First-principles data

Formula & Symmetry & Case & Method & Remark & Result \\
\hline
amorphous phase of In-Ga-Zn-O with 3:1:1 cation stoichiometry & - & O atom (bonded to 1 In, 1 Ga and 1 Zn; 3.72 Å from the defect) at an O vacancy (charge 0; the missing O was bonded to 2 In and 2 Zn; nearest metals In at 1.7 Å, Zn at 2.1 Å, In at 2.2 Å, Zn at 2.6 Å and Ga at 3.2 Å) & r2SCAN & such values missed their lab check; a learned potential made the glass & NQCC C_Q for ¹⁷O -2.72 MHz; quadrupolar asymmetry 0.64 \\
amorphous oxide of In and Ga in the atomic ratio 2:1 & - & Ga atom (bonded to 4 O; 3.91 Å from the defect) at interstitial H (charge -1; as a hydroxyl; nearest metals Ga at 2.4 Å, In at 2.5 Å, Ga at 2.6 Å, In at 2.6 Å and In at 2.7 Å) & r2SCAN & such values missed their lab check; a learned potential made the glass; metals trap two of the electrons, and in HSE06 such forms are almost never as stable as charge +1 & C_Q(⁷¹Ga) 13.9 MHz; quadrupolar asymmetry 0.56 \\
SiI2CH2CHCH2 adsorbed on Ni/Si-terminated NiSi(010) (axes b < a < c) & - & - & rev-vdW-DF2 & this method missed its lab check & ΔEf [CH4(g)/SiH4(g)/HI(g)/H2(g) reference] -1.60 eV \\
amorphous oxide of In and Zn in the atomic ratio 1:3 & - & O atom (bonded to 1 In and 4 Zn; 2.64 Å from the defect) at an O vacancy holding one H (charge -1; as H on metal; the missing O was bonded to 2 In and 2 Zn; nearest metals Zn at 1.8 Å, In at 2.0 Å, In at 2.3 Å, Zn at 2.4 Å and Zn at 3.3 Å) & HSE06 on r2SCAN geometries & such values missed their lab check; a learned potential made the glass; it may ionize in a larger cell; metals trap two of the electrons, and in HSE06 such forms are almost never as stable as charge +1 & NQCC C_Q for ¹⁷O -3.14 MHz \\
vacant O site near the boundary between a nitrided SiO2 film and the polar faces of the 4H polytype of SiC & - & 0.4 Å into the amorphous SiO2 from interface 1, the Si face, (0001), of 4H-SiC against nitrided SiO2, total charge 0, reaction: Si-Si + H2O → Si-OH + H-Si & HSE06 + transition-state theory with a kT/h prefactor & one path at one site in one model; may include a change elsewhere in the stack; not checked against measurements & log10 of the ZPE-corrected forward rate constant in s⁻¹ at 125 °C 1.5; log10 of the ZPE-corrected forward rate constant in s⁻¹ at 400 °C 6.4; log10 kr (s⁻¹, ZPE-corrected, T = 125 °C) -10.0; log10 kr (s⁻¹, ZPE-corrected, T = 400 °C) -0.4 \\
reaction Mo(CH2CHCH2)Cp(CO)2* → Mo(CH2CHCH2)Cp(CO)* + CO* on Mo(321) & - & - & RPBE//rev-vdW-DF2 & the barrier may be far too high, as the path may not begin at the reactant's lowest pose & reaction barrier measured from the adsorbed reactant 0.98 eV; saddle-point energy with respect to the gaseous reactant -1.37 eV \\
H-terminated Si(111) with one H per top-layer Si atom & - & etch step (*Si)SiHF2 + HF(g) → *SiH + SiHF3(g) (HF breaking the last Si-Si back bond), A = 1.15 nm² per surface cell & r2SCAN+rVV10 & not checked against measurements & ΔE_ads before reaction (negative if bound) -0.28 eV; reaction energy ΔE = E(separated products) − E(separated reactants) -1.44 eV; ΔE_rxn (separated reactants → adsorbed products, before desorption) -1.60 eV; E_des(product) 0.16 eV \\
freestanding HfO2 membrane with (101) faces and 8 cation layers, derived from the polar oIII polymorph (Pca2_1) & - & 1 O²⁻ relocated to the positive face from the negative face for every 73 Å², 1 by 2 surface cell, polar direction parallel to c & r2SCAN+rVV10 & not checked against measurements; the k-mesh can miss a band edge & electron affinity from the bulk CBM at the positive polar surface 2.27 eV; electron affinity from the bulk CBM at the negative polar surface 1.64 eV \\
hydroxylated α-Al2O3(0001), with 15.3 bridging OH per nm² & - & band of the Al-O stretch of OH bonded to two Al (the lower in wavenumber of 2 such; 2 modes per cell) at the reacting site after the step O-H* + MoOCl4 → O-MoOCl3* + HCl, 1.4 nm² cell & r2SCAN+rVV10 & the product may have lower forms; less sure, as it couples to atoms that were held & proportion of the band due to the named motion 47 % \\
amorphous Ta2O5 surface with an OH density of 4.7 nm⁻² & - & reaction Ru(tmm)(CO)3 → Ru(tmm)(CO)2* + CO (Ru(tmm)(CO)3 = tricarbonyl(trimethylenemethane)ruthenium) at a full inhibitor layer of (dimethylamino)trimethylsilane (bound by SiMe3(NMe2) + H* → SiC3H9* + C2H7N; 3.9 per nm²), 1.27 nm² surface unit cell, gas-phase pressure of 10 Pa & transition-state theory on ωB97M-V//r2SCAN+rVV10 & not checked against measurements; from a constrained structure, not a true saddle; one patch of a glass that a learned potential made; the final products' energy is unknown; the slab has a lower form; with estimated vibrations & log10(r_net / s⁻¹) per site at 150 °C, competing reactions neglected -62.2; log10(r_net / s⁻¹) per site at 250 °C, competing reactions neglected -50.5; log10(r_net / s⁻¹) per site at 350 °C, competing reactions neglected -42.5 \\
CH3C(CH)N(ads) → CH3CCH(ads) + N(ads) on CoSi(100) with mixed Co/Si termination & - & - & optB88-vdW//rev-vdW-DF2 & not checked against measurements & energy change of the surface reaction, each species adsorbed on its own 0.69 eV \\
bare Co(0001) surface & - & Si atom (in ClSi; bonded to Cl, and to 3 Co of the surface) of reacted Si2Cl6 (split into Cl3Si2 (on Co) and 3 × Cl (on Co)), areal coverage of 1.19 per square nanometer & r2SCAN ΔSCF on r2SCAN+rVV10 geometries & not checked against measurements; other products may be lower & work-function-corrected Si 2p3/2 BE shift (adsorbate-free surface Φ added) relative to Si bonded to 3 Cl and Si in gas-phase Si2Cl6 -4.30 eV; initial-state Si 2p3/2 CLS vs Si bonded to 3 Cl and Si in Si2Cl6(g), with the adsorbate-free surface work function Φ added -1.11 eV; final-state effect on the silicon 2p3/2 core-level shift from silicon bonded to 3 Cl and another Si in an isolated Si2Cl6 molecule after vacuum-level alignment with the adsorbate-free surface's work function -3.19 eV \\
monoclinic HfO2(010) between TiN(001) electrodes & - & O atom (bonded to 3 Hf at 2.06 to 2.18 Å; 4.4 Å into the monoclinic HfO2(010) from the electrode's outer plane) in a stack & r2SCAN ΔSCF & atoms' shifts narrowly missed their lab check; one small model of the interface; the stack has a lower, rebuilt form; the shift's zero is unsure by a few tenths of an eV & O 1s binding energy shift relative to the average in monoclinic HfO2(010) at 3 to 5.5 Å from the metal 0.33 eV \\
Al3Ni & Pnma & Al monovacancy (V_{Al}), 8d Wyckoff site of Al & LAK + defect scattering theory & not checked against measurements & orientationally averaged specific residual resistivity (dilute limit) 21.3 μΩ cm per at.% \\
amorphous SiO2 surface with an OH density of 4.1 nm⁻² & - & reaction O-H* + MoO2Cl2 → O-MoO2Cl* + HCl at a full inhibitor layer of pivalic acid (bound by tBuCOOH + OH* → C5H9O2* + H2O; 2.8 per nm²), less one molecule per cell,, slab cell with a surface area of 1.45 nm² & r2SCAN+rVV10 & one patch of a glass that a learned potential made; the slab has a lower form & interatomic distance between the reacting hydrogen and chlorine atoms at the transition state 1.46 Å; interatomic distance between the reacting molybdenum and oxygen atoms at the transition state 2.08 Å; interatomic distance between the reacting oxygen and hydrogen atoms at the transition state 1.34 Å; interatomic distance between the reacting molybdenum and chlorine atoms at the transition state 2.68 Å \\
AlN(10-10) with all Al on-top sites singly occupied by NH2 and all N on-top sites by H & - & gain peak (mostly the antisymmetric C-H stretch of CH3 bonded to C) in the infrared difference spectrum (after less before, reacting groups only, field normal to the surface, 20 cm-1 line width) of the step N-H* + Hf(NEtMe)4 → N-Hf(NEtMe)3* + HNEtMe, A_cell = 0.9 nm² & r2SCAN+rVV10 & noisy force constants; the product may have lower forms & ν̃_harm 3092 cm⁻¹ \\
Nb & Im-3m & 1/2⟨111⟩ screw dislocation, Burgers vector 1/2⟨111⟩, line along ⟨111⟩, dipole array with cores 24 Å apart & r2SCAN on PBEsol geometries & not checked against measurements & dislocation line energy (core + elastic) 0.351 eV/Å \\
reaction of adsorbed SiH4 with adsorbed Br to form adsorbed SiH3 and adsorbed HBr on the Si-terminated (10-12) facet of TaSi2 & - & - & harmonic transition-state theory on r2SCAN+rVV10//rev-vdW-DF2 & the same calculation in rev-vdW-DF2 missed its lab check on barriers; only an estimate, as no saddle converged & log10(kf/s⁻¹) at 200 °C, per site at unit coverages -4.5; log10(kf/s⁻¹) at 300 °C, per site at unit coverages -1.3; log10(kf/s⁻¹) at 400 °C, per site at unit coverages 1.0; log10(k_rev/s⁻¹) at 300 °C, per site at unit coverages 8.1 \\
bare C54-TiSi2(001) & - & C atom (bonded to H and 2 C, and to Ti of the surface) of intact adsorbed HfCp(NMe2)3, coverage 0.64 per nm² & RPBE ΔSCF on r2SCAN+rVV10 geometries & not checked against measurements; the thin slab distorts; the surface is metastable, as it has a lower form; partly dissociated, with a bond stretched by over 18% & core-level C 1s binding-energy shift (relative to C bonded to H, 2 C and Hf in gaseous HfCp(NMe2)3, after adding the adsorbate-free surface's work function) -1.97 eV \\
bare Cu(111) & - & reaction CoCp2 → C10H9Co* + H* (by C-H scission; CoCp2 = bis(cyclopentadienyl)cobalt) at a full inhibitor layer of aniline (bound by aniline → C6H6N* + ½ H2; 5.4 per nm²), less one molecule per cell,, 1.48 nm² cell & rev-vdW-DF2//r2SCAN+rVV10 & not checked against measurements & reaction energy with the products still adsorbed, referenced to the separated reactants 2.57 eV \\
vacancy-compensated Ti-doped Al0.67Sc0.33N in the layered hexagonal phase, kept flat, with 6.25% Ti and 2.08% vacancies per cation site & - & zero external stress, random alloy modelled by one Al28Sc16Ti3N48 SQS & PBEsol & not checked against measurements & energy referenced to the wurtzite polymorph 6.5 meV per formula unit \\
InGaZnO4 & P2/m & Zn-N pair (Zn_{Ga}–N_{O}), Ga and Zn ordered in rows, charge +1, spin 1/2, on the O site with 2 Ga and 2 Zn at a mean 1.99 Å, about Cs symmetry, nucleus: O with 1 N at 1.35 Å and 1 In at 2.14 Å, 1.35 Å from the atom with the most spin & r2SCAN on HSE06 geometries & this charge is never the stable one & quadrupolar coupling constant χ of oxygen-17 -11.2 MHz; site spin magnetisation (Voronoi-cell integration) 0.319 electrons \\
SiH3(NiPr2) adsorbed on bare CoSi2(111), ending in a Si-Co-Si trilayer & - & coverage 0.91 per nm², reacted: split into SiC6H16N (on Co and Si) and H (on Co and Si), 1 Si-H bond opened & rev-vdW-DF2 & not checked against measurements; other products may be lower & reactive chemisorption energy, gas-phase reference (negative = exothermic) -1.79 eV \\
gas-phase EI fragmentation SnH3I + e⁻ → [SnH3]⁺ + I + 2e⁻ & - & - & r2SCAN-D4//ωB97X-D3(BJ) & not checked against measurements & thermochemical threshold Eth(0 K) 10.46 eV \\